{"compound": "Ni₃PtSr₂Ge₄", "space_group": "C222", "method": "r2SCAN", "density of states within about 0.4 eV of the Fermi level [states/eV per atom]": 0.548}
{"compound": "TaNbRu3Co3", "space_group": "P-4m2", "method": "rSCAN", "density of states within about 0.4 eV of the Fermi level [states/eV per atom]": 1.050}
{"compound": "Ge₃C₂", "space_group": "Imm2", "method": "LDA", "density of states within about 0.4 eV of the Fermi level [states/eV per atom]": 0.068}
{"compound": "VBa₂S₄", "space_group": "P2₁/m", "system": "Cr(V) center, 1 out of 4", "method": "r2SCAN", "density of states within about 0.4 eV of the Fermi level [states/eV per atom]": 0.232, "spin polarisation near the Fermi level [%]": 98.99, "net spin moment of the cell [μB]": 5, "largest spin moment on one atom [μB]": 1.895}
{"compound": "Al₂WV₃C₂", "space_group": "P3m1", "system": "Mo(V) center (site 3 of 3), 1 out of 12", "method": "optB86b-vdW", "density of states within about 0.4 eV of the Fermi level [states/eV per atom]": 0.579}
{"compound": "Nb₅Ba₂O₉", "space_group": "P4/mmm", "system": "W(Nb) center (5-fold site), 1 out of 10", "method": "PBEsol", "remark": "doubtful", "density of states within about 0.4 eV of the Fermi level [states/eV per atom]": 0.216}
{"compound": "tetragonal diplatinum silicide", "system": "Hf(Pt) center, 1 out of 16", "method": "PBEsol", "density of states within about 0.4 eV of the Fermi level [states/eV per atom]": 0.389}
{"compound": "AuAsTe", "space_group": "Pnma", "system": "neutral As interstitial, 24-atom cell", "method": "HISS", "density of states within about 0.4 eV of the Fermi level [states/eV per atom]": 0.214}
{"compound": "Ga₁₀NiCe₂", "space_group": "I4/mmm", "method": "r2SCAN", "remark": "doubtful: the cells may be in different spin or electronic states, so their differences needn't come from the stated change", "density of states within about 0.4 eV of the Fermi level [states/eV per atom]": 0.663, "spin polarisation near the Fermi level [%]": 59.75, "largest spin moment on one atom [μB]": 1.012}
{"compound": "Hf2IrAl3", "space_group": "R-3m", "method": "PBEsol", "density of states within about 0.4 eV of the Fermi level [states/eV per atom]": 0.663}
{"compound": "Pd₂Ta", "space_group": "Immm", "system": "Mn(Pd) center, 1 out of 18", "method": "r²SCAN+rVV10", "density of states within about 0.4 eV of the Fermi level [states/eV per atom]": 0.575, "spin polarisation near the Fermi level [%]": -5.18, "net spin moment of the cell [μB]": 3.863, "largest spin moment on one atom [μB]": 3.882}
{"compound": "InTi₄CuSe₈", "space_group": "I4̄m2", "method": "mBEEF", "density of states within about 0.4 eV of the Fermi level [states/eV per atom]": 0.467, "spin polarisation near the Fermi level [%]": 93.25, "largest spin moment on one atom [μB]": 0.948}
{"compound": "InAu₈", "space_group": "C2/m", "system": "Cᵢ⁰ center, calculated in a cell of 27 atoms", "method": "GAM", "density of states within about 0.4 eV of the Fermi level [states/eV per atom]": 0.280}
{"compound": "RhHg2", "space_group": "P4/mmm", "system": "Zn substituting for Hg, 1 in 16", "method": "PBEsol", "density of states within about 0.4 eV of the Fermi level [states/eV per atom]": 0.410}
{"compound": "AlV₄Se₈", "space_group": "F4̄3m", "method": "PBEsol", "density of states within about 0.4 eV of the Fermi level [states/eV per atom]": 0.445, "spin polarisation near the Fermi level [%]": -1.74, "largest spin moment on one atom [μB]": 1.194}
{"compound": "Ni₂Ca", "space_group": "P6₃/mmc", "method": "r2SCAN", "remark": "doubtful: the average over energy may be far from the value at the Fermi level itself, and can even change the other way", "density of states within about 0.4 eV of the Fermi level [states/eV per atom]": 0.842}
{"compound": "Pd7GaAs2", "space_group": "I4/mmm", "system": "Si substituting for Ga, 1 in 5", "method": "r2SCAN", "density of states within about 0.4 eV of the Fermi level [states/eV per atom]": 0.363}
{"compound": "Ti₅Se₄", "space_group": "I4/m", "system": "Ru(Ti) center (7-fold site), 1 out of 15", "method": "r²SCAN+rVV10", "density of states within about 0.4 eV of the Fermi level [states/eV per atom]": 0.669}
{"compound": "Pt₃Se₄Te₂", "space_group": "R3", "system": "S(Te) center (site 2 of 2), 1 out of 8", "method": "rev-vdW-DF2", "density of states within about 0.4 eV of the Fermi level [states/eV per atom]": 0.352}
{"compound": "2H-tantalum(IV) selenide", "space_group": "P6₃/mmc", "method": "rev-vdW-DF2", "density of states within about 0.4 eV of the Fermi level [states/eV per atom]": 0.664}
{"compound": "RhIr2Te6", "space_group": "C2/m", "system": "Bi at the Ir position, 1 of 12 replaced", "method": "PBEsol", "density of states within about 0.4 eV of the Fermi level [states/eV per atom]": 0.339}
{"compound": "ordered ZrW₀.₅Mo₀.₅C₂", "space_group": "P2/m", "system": "W(Mo)⁰ center, calculated in a cell of 32 atoms", "method": "r2SCAN", "density of states within about 0.4 eV of the Fermi level [states/eV per atom]": 0.288}
{"compound": "Ga₁₂PtY₄", "space_group": "Im3̄m", "method": "r2SCAN", "density of states within about 0.4 eV of the Fermi level [states/eV per atom]": 0.227}
{"compound": "AuPt₃La₄", "space_group": "Pmm2", "system": "Au(Pt)⁰ center (site 3 of 3), calculated in a cell of 32 atoms", "method": "r2SCAN", "density of states within about 0.4 eV of the Fermi level [states/eV per atom]": 0.751}